compound, symmetry, case, theory, electron affinity (EA) [eV]
SnGeSi(100) surface, "C2/m, #12", "6.2 Å film, hydrogen-capped", r2SCAN, 3.57